Formula, Space group, Method, Result
C8H10N2OS, P-1, r²SCAN+rVV10, number of 2p electrons per nitrogen atom in filled states 3.9; DOS-weighted average of E − E_VBM over occupied N 2p states -6.15 eV; number of 3p electrons per sulfur atom in filled states 4.5; DOS-weighted average of E − E_VBM over occupied S 3p states -1.46 eV
B6 Y1, No. 221, r2SCAN, number of 4d electrons per yttrium atom in filled states 1.6; occupied Y 4d band center relative to the Fermi level -4.60 eV; number of 2p electrons per boron atom in filled states 2.5; occupied B 2p band center relative to the Fermi level -6.28 eV
C1 Ir2 La6, No. 14, r2SCAN, number of 2p electrons per carbon atom in filled states 3.1; occupied C 2p band center relative to the Fermi level -1.90 eV
Co2 Mo1 Zn1, No. 225, r2SCAN, number of 4d electrons per molybdenum atom in filled states 5.6; occupied Mo 4d band center relative to the Fermi level -3.04 eV; number of 3d electrons per cobalt atom in filled states 7.9; occupied Co 3d band center relative to the Fermi level -2.12 eV; number of 3d electrons per zinc atom in filled states 9.9; occupied Zn 3d band center relative to the Fermi level -7.21 eV
Ge1 N3 P1, No. 4, r2SCAN, number of 4s electrons per germanium atom in filled states 0.8; DOS-weighted average of E − E_VBM over occupied Ge 4s states -10.26 eV; number of 4p electrons per germanium atom in filled states 1.3; DOS-weighted average of E − E_VBM over occupied Ge 4p states -5.28 eV; number of 3p electrons per phosphorus atom in filled states 1.4; DOS-weighted average of E − E_VBM over occupied P 3p states -6.48 eV
Pd14 Sb1 Y1, No. 123, r2SCAN, number of 5p electrons per antimony atom in filled states 3.1; occupied Sb 5p band center relative to the Fermi level -4.78 eV
Ba2 Ga1 Ir2, No. 15, r2SCAN, number of 5p electrons per barium atom in filled states 5.9; occupied Ba 5p band center relative to the Fermi level -13.54 eV; number of 5d electrons per iridium atom in filled states 8.4; occupied Ir 5d band center relative to the Fermi level -2.10 eV; number of 4s electrons per gallium atom in filled states 1.5; occupied Ga 4s band center relative to the Fermi level -6.41 eV
Ag4MnSe4, I-42m, r2SCAN, number of 4d electrons per silver atom in filled states 9.8; occupied Ag 4d band center relative to the Fermi level -3.97 eV; number of 3d electrons per manganese atom in filled states 5.4; occupied Mn 3d band center relative to the Fermi level -2.95 eV; number of 4p electrons per selenium atom in filled states 4.7; occupied Se 4p band center relative to the Fermi level -2.96 eV
Ag5 Al7, No. 38, r2SCAN, number of 4d electrons per silver atom in filled states 9.7; occupied Ag 4d band center relative to the Fermi level -5.87 eV; number of 3p electrons per aluminum atom in filled states 2.3; occupied Al 3p band center relative to the Fermi level -4.30 eV
As1 Ba1 Cd2 Sb1, No. 156, r²SCAN+rVV10, number of 5p electrons per barium atom in filled states 6.0; occupied Ba 5p band center relative to the Fermi level -13.78 eV; number of 4d electrons per cadmium atom in filled states 10; occupied Cd 4d band center relative to the Fermi level -9.09 eV; number of 5s electrons per antimony atom in filled states 1.8; occupied Sb 5s band center relative to the Fermi level -9.24 eV
Co1 Ge1 Pt2, No. 69, r2SCAN, number of 4p electrons per germanium atom in filled states 2.8; occupied Ge 4p band center relative to the Fermi level -5.46 eV
NbVMnNi9, R3m, r2SCAN, number of 4d electrons per niobium atom in filled states 4.4; occupied Nb 4d band center relative to the Fermi level -3.66 eV; number of 3d electrons per vanadium atom in filled states 3.9; occupied V 3d band center relative to the Fermi level -2.70 eV; number of 3d electrons per manganese atom in filled states 5.6; occupied Mn 3d band center relative to the Fermi level -2.96 eV
Sb2 Si2 Ta1 Ti1, No. 99, r2SCAN, number of 5s electrons per antimony atom in filled states 1.6; occupied Sb 5s band center relative to the Fermi level -9.61 eV; number of 5p electrons per antimony atom in filled states 3.4; occupied Sb 5p band center relative to the Fermi level -3.44 eV
Bi2 Eu1, No. 63, r²SCAN+rVV10, number of 5d electrons per europium atom in filled states 1.7; number of 4f electrons per europium atom in filled states 6.8; occupied Eu 4f band center relative to the Fermi level -0.42 eV; number of 6s electrons per bismuth atom in filled states 1.7; occupied Bi 6s band center relative to the Fermi level -10.87 eV; number of 6p electrons per bismuth atom in filled states 3.2
H7 N2 O12 P3 Zn4, No. 2, r2SCAN, number of 2p electrons per nitrogen atom in filled states 4.3; DOS-weighted average of E − E_VBM over occupied N 2p states -6.29 eV; number of 1s electrons per hydrogen atom in filled states 0.4; DOS-weighted average of E − E_VBM over occupied H 1s states -6.90 eV
As1 Sc6 Sn2, No. 189, r2SCAN, number of 3d electrons per scandium atom in filled states 1.9; occupied Sc 3d band center relative to the Fermi level -1.49 eV; number of 5s electrons per tin atom in filled states 1.4; occupied Sn 5s band center relative to the Fermi level -7.80 eV; number of 5p electrons per tin atom in filled states 3.4; occupied Sn 5p band center relative to the Fermi level -2.43 eV
Co3 Ge1 Zr2, No. 194, r2SCAN, number of 4p electrons per germanium atom in filled states 3.2; occupied Ge 4p band center relative to the Fermi level -3.98 eV
C14H4N4F6, P-1, r²SCAN+rVV10, number of 2p electrons per fluorine atom in filled states 5.2; DOS-weighted average of E − E_VBM over occupied F 2p states -5.49 eV
Nb1 Pt6 Rh2, No. 136, r2SCAN, number of 4d electrons per niobium atom in filled states 4.0; occupied Nb 4d band center relative to the Fermi level -3.75 eV; number of 4d electrons per rhodium atom in filled states 8.2; occupied Rh 4d band center relative to the Fermi level -2.75 eV; number of 5d electrons per platinum atom in filled states 8.9; occupied Pt 5d band center relative to the Fermi level -3.71 eV
ordered Ta0.25Nb0.75Ru, No. 123, r2SCAN, number of 5d electrons per tantalum atom in filled states 3.7; occupied Ta 5d band center relative to the Fermi level -3.76 eV; number of 4d electrons per niobium atom in filled states 4.1; occupied Nb 4d band center relative to the Fermi level -2.92 eV; number of 4d electrons per ruthenium atom in filled states 7.3; occupied Ru 4d band center relative to the Fermi level -3.16 eV
Pd8 Y3 Zn1, No. 160, r2SCAN, number of 4d electrons per yttrium atom in filled states 1.9; occupied Y 4d band center relative to the Fermi level -2.74 eV; number of 4d electrons per palladium atom in filled states 9.3; occupied Pd 4d band center relative to the Fermi level -3.09 eV; number of 3d electrons per zinc atom in filled states 10; occupied Zn 3d band center relative to the Fermi level -7.39 eV
In1 Pt8 Sr3, No. 160, r2SCAN, number of 5d electrons per platinum atom in filled states 9.1; occupied Pt 5d band center relative to the Fermi level -3.18 eV; number of 5s electrons per indium atom in filled states 1.6; occupied In 5s band center relative to the Fermi level -4.94 eV; number of 5p electrons per indium atom in filled states 1.9; occupied In 5p band center relative to the Fermi level -3.93 eV
Ag2 Ga1, No. 63, r2SCAN, number of 4d electrons per silver atom in filled states 9.8; occupied Ag 4d band center relative to the Fermi level -5.13 eV; number of 4s electrons per gallium atom in filled states 1.4; occupied Ga 4s band center relative to the Fermi level -6.20 eV; number of 4p electrons per gallium atom in filled states 2.5; occupied Ga 4p band center relative to the Fermi level -3.55 eV
H2 Hf1 O4 Rb2, No. 12, r2SCAN, number of 1s electrons per hydrogen atom in filled states 0.3; DOS-weighted average of E − E_VBM over occupied H 1s states -5.52 eV
La2RhAgZn, P21/m, r2SCAN, number of 4d electrons per silver atom in filled states 9.8; occupied Ag 4d band center relative to the Fermi level -5.19 eV; number of 3d electrons per zinc atom in filled states 10; occupied Zn 3d band center relative to the Fermi level -7.34 eV
B1 Bi1 O4 Ra1, No. 62, r2SCAN, number of 6s electrons per bismuth atom in filled states 1.7; DOS-weighted average of E − E_VBM over occupied Bi 6s states -8.01 eV; number of 6p electrons per bismuth atom in filled states 1.5; DOS-weighted average of E − E_VBM over occupied Bi 6p states -2.47 eV; number of 2p electrons per boron atom in filled states 1.0; DOS-weighted average of E − E_VBM over occupied B 2p states -4.06 eV
Mo1 Si6 V2, No. 21, r2SCAN, number of 3d electrons per vanadium atom in filled states 4.2; occupied V 3d band center relative to the Fermi level -2.06 eV; number of 4d electrons per molybdenum atom in filled states 5.7; occupied Mo 4d band center relative to the Fermi level -3.24 eV; number of 3p electrons per silicon atom in filled states 2.7; occupied Si 3p band center relative to the Fermi level -4.85 eV
Al2 In1 Sc9, No. 123, r2SCAN, number of 3d electrons per scandium atom in filled states 1.9; occupied Sc 3d band center relative to the Fermi level -1.08 eV; number of 5s electrons per indium atom in filled states 1.2; occupied In 5s band center relative to the Fermi level -5.92 eV; number of 5p electrons per indium atom in filled states 2.9; occupied In 5p band center relative to the Fermi level -1.94 eV
Ga1 Pd2 Sr1 Zn1, No. 119, r2SCAN, number of 4p electrons per gallium atom in filled states 2.5; occupied Ga 4p band center relative to the Fermi level -2.93 eV
VSbO4, I41md, r2SCAN, number of 2p electrons per oxygen atom in filled states 5.0; DOS-weighted average of E − E_VBM over occupied O 2p states -5.07 eV
Au2 Cu1 Ga1 Zn1, No. 11, r2SCAN, number of 3d electrons per copper atom in filled states 9.8; occupied Cu 3d band center relative to the Fermi level -3.04 eV; number of 5d electrons per gold atom in filled states 9.7; occupied Au 5d band center relative to the Fermi level -5.44 eV; number of 3d electrons per zinc atom in filled states 10; occupied Zn 3d band center relative to the Fermi level -8.01 eV
YCu3Al2, P6/mmm, r2SCAN, number of 4d electrons per yttrium atom in filled states 2.3; occupied Y 4d band center relative to the Fermi level -2.20 eV; number of 3d electrons per copper atom in filled states 9.7; occupied Cu 3d band center relative to the Fermi level -3.44 eV; number of 3p electrons per aluminum atom in filled states 2.6; occupied Al 3p band center relative to the Fermi level -3.31 eV